Calculated properties

Na₂CuInF₈ (space group P1̄, #2)
functional: r2SCAN shifted to the HSE06 gap
refractive index at 589 nm in a direction 45° from the b axis: 1.42
refractive index at 589 nm in a direction 46° from the b axis: 1.67
RI at 589 nm (42° from the c axis): 1.77

C₅H₅CdIN₆O (space group P2₁/c, #14)
functional: r2SCAN+rVV10 shifted to the HSE06 gap
n (E ∥ b, λ = 589 nm): 1.72
refractive index at 589 nm for light polarized at 26° to a: 1.75
RI at 589 nm (49° from the c axis): 2.00

BaMgGeS₄ (space group P2₁/m, #11)
functional: r2SCAN+rVV10 shifted to the HSE06 gap
n (E ∥ b, λ = 589 nm): 2.28
refractive index at 589 nm for light polarized at 6° to a: 2.30
refractive index at 589 nm nearly normal to the ab plane: 2.37

Cs2Zn3SiAs4 (space group C222)
functional: r2SCAN+rVV10 shifted to the HSE06 gap
refractive index at 589 nm for light polarized along a: 3.42
n (E ∥ b, λ = 589 nm): 2.92
refractive index at 589 nm for light polarized along c: 3.43

Ca₂CeZrN₄ (space group P2/m, #10)
functional: r2SCAN shifted to the HSE06 gap
refractive index at 589 nm nearly normal to the ab plane: 3.11
n (E ∥ b, λ = 589 nm): 3.41
refractive index at 589 nm for light polarized at 3° to a: 3.58

Sr₆Bi₃As (space group P2₁/c, #14)
functional: r2SCAN shifted to the HSE06 gap + spin-orbit coupling
n (E ∥ b, λ = 589 nm): 3.27
refractive index at 589 nm nearly normal to the bc plane: 3.34
RI at 589 nm (5° from the c axis): 3.62

RbPb2BiCl8 (space group P2/m)
functional: r2SCAN shifted to the HSE06 gap + spin-orbit coupling
RI at 589 nm (33° from the c axis): 2.07
n (E ∥ b, λ = 589 nm): 2.11
refractive index at 589 nm for light polarized at 34° to a: 2.18

BiGa₂Al(BO₃)₄ (space group C2, #5)
functional: r2SCAN shifted to the HSE06 gap
refractive index at 589 nm for light polarized at 49° to a: 1.85
n (E ∥ b, λ = 589 nm): 1.93
RI at 589 nm (26° from the c axis): 1.93

BaErF5 (space group C2/c)
functional: r2SCAN shifted to the HSE06 gap
refractive index at 589 nm for light polarized at 37° to a: 1.54
RI at 589 nm (40° from the c axis): 1.56
n (E ∥ b, λ = 589 nm): 1.56

K₂NbOF₅ (space group I4, #79)
functional: r2SCAN shifted to the HSE06 gap
index of refraction at 589 nm for light polarized perpendicular to the c-axis: 1.48
refractive index at 589 nm for light polarized along c: 1.59

Mg₃FeAl₁₂Si₄O₂₄(BO₃)₄ (space group Pm, #6)
functional: r2SCAN+U shifted to the HSE06 gap
refractive index at 589 nm nearly normal to the ab plane: 1.60
n (E ∥ b, λ = 589 nm): 1.62
refractive index at 589 nm for light polarized at 3° to a: 1.63

C₂₂H₂₀CuN₄O₆ (space group P1̄, #2)
functional: r2SCAN+rVV10 shifted to the HSE06 gap
refractive index at 589 nm for light polarized at 44° to a: 1.64
refractive index at 589 nm in a direction 6° from the b axis: 1.84
RI at 589 nm (37° from the c axis): 1.84

KVOF₄ (space group P2₁/c, #14)
functional: r2SCAN shifted to the HSE06 gap
refractive index at 589 nm for light polarized at 25° to a: 1.62
n (E ∥ b, λ = 589 nm): 1.64
RI at 589 nm (20° from the c axis): 1.72

C₄H₈Cl₂GeO₂ (space group C2/c, #15)
functional: r2SCAN+rVV10 shifted to the HSE06 gap
refractive index at 589 nm nearly normal to the bc plane: 1.73
n (E ∥ b, λ = 589 nm): 1.80
RI at 589 nm (4° from the c axis): 1.81

Na₃AsOS₃ (space group Cmc2₁, #36)
functional: r2SCAN shifted to the HSE06 gap
refractive index at 589 nm for light polarized along a: 2.08
n (E ∥ b, λ = 589 nm): 2.04
refractive index at 589 nm for light polarized along c: 1.87

Cs4CdCl6 (space group R-3c)
functional: r2SCAN+rVV10 shifted to the HSE06 gap
index of refraction at 589 nm for light polarized perpendicular to the c-axis: 1.68
refractive index at 589 nm for light polarized along c: 1.69
lab value: refractive index = 1.74 (at 589 nm, middle principal value)